At the r2SCAN level, cooperite (platinum(II) sulfide) shows a dω/dP of the highest-frequency phonon of 4.5 cm-1/GPa, a Grüneisen parameter of the highest-frequency mode of 1.29, a minimum mode Grüneisen parameter γ_min (ω ≥ 50 cm-1) of 0.7 and a bulk modulus of 136 GPa. At the r²SCAN+U and HSE06 level, NiRhF6 [R-3] shows a frequency of the strongest IR mode of 570 cm^-1, an IIR of the strongest band of 1245 km/mol, a total intensity of the IR-active modes of 2313 km/mol and a max. polar LO freq. of 667 cm^-1. At the r2SCAN level, CuLaO3 [Ama2] shows a phonon free energy Fph(50 K) of 61 meV/atom, a phonon free energy Fph(100 K) of 59 meV/atom, a phonon free energy Fph(200 K) of 50 meV/atom, a phonon free energy Fph(298 K) of 32 meV/atom, a phonon free energy Fph(600 K) of -60 meV/atom and a phonon free energy Fph(1000 K) of -237 meV/atom. According to r2SCAN, paraelectric lithium niobate [R-3c] (remark: has imaginary modes) has an electronic part of the relative permittivity (εel) of 5.73, a refractive index of 2.39, a birefringence of 0.119, a reflectivity below the band gap of 0.169, an electronic polarizability of 7.76 Å³ per formula unit and a max. polar LO freq. of 839 cm^-1. Experiment gives LiNbO3 (R3c) an electronic permittivity of 4.5 (single crystal, at 1060 nm, square of refractive index at 1.06 um), a refractive index of 2.29 (at 600 nm) and a size of the birefringence of 0.0898 (single crystal, at 650 nm).